tetragonal FeGa3 (001)/half-Heusler NbFeSb (100) interface by r²SCAN+rVV10 with HSE06 band edges => valence offset (film less substrate) 0.47 eV, conduction offset (film less substrate) 0.14 eV
rhombohedral SrZrN2 (10-14)/trigonal GeO2 (10-11) interface by r²SCAN+rVV10 with HSE06 band edges => valence offset (film less substrate) 3.06 eV, conduction offset (film less substrate) -1.22 eV
tetragonal Cu2CdGeSe4 (001)/tetragonal BaSrTi2O6 (110) [perovskite (100)] interface by r²SCAN+rVV10 with HSE06 band edges => valence offset (film less substrate) 1.89 eV, conduction offset (film less substrate) -0.59 eV
orthorhombic MoO3 (100)/orthorhombic LaOS (110) interface by r²SCAN+rVV10 with HSE06 band edges => valence offset (film less substrate) -2.97 eV, conduction offset (film less substrate) -2.28 eV